Simulation summary

trigonal Ta2Na2Se3S (P3m1) by DD-r2SCANH -> computed band-gap energy 0.99 eV
C3H6O (P21/c), at 6 GPa by PBE0-1/3 -> computed band-gap energy 6.85 eV
tetragonal Pb2HgMgAs4 (I-4), (001)-plane biaxial strain: +1% by r2SCAN -> computed band-gap energy 0.00 eV
orthorhombic V2CdO4 (Cmcm) by r2SCAN (remark: not the ground state; doubtful: it relaxed to a cell whose proportions differ from the given one's by over 8%) -> computed band-gap energy 0.00 eV
tetragonal Pb4GeS5 (I4), (001)-plane biaxial strain: -2.4% by HSE06 -> computed band-gap energy 1.00 eV
rhombohedral Ga5In2P6Sb (R3m) by AM05 (remark: doubtful: the gap is so narrow that the bands may be crossed or inverted) -> computed band-gap energy 0.05 eV
ferruccite (NaBF4), ε_[001] = +1.2%, uniaxial by HSE06@PBE -> computed band-gap energy 10.30 eV
tetragonal Ga3AsBi2 (P4/mmm), at the lattice parameters of Ga3PBi2 by HSE06 -> computed band-gap energy 0.00 eV
monoclinic CoAuNa2O4 (Pm), under an applied pressure of 6 GPa by HSE06 -> computed band-gap energy 3.43 eV
rhombohedral Ir3Ce (R-3m) by r2SCAN -> computed band-gap energy 0.00 eV [measured: band gap = 0 eV (a metal, no gap)]
cubic Sc6Mg2O (Fm-3m), under an applied pressure of 6 GPa by r2SCAN -> computed band-gap energy 0.00 eV
rhombohedral ZnPd3Mg4 (R-3m) by HSE06 -> computed band-gap energy 0.00 eV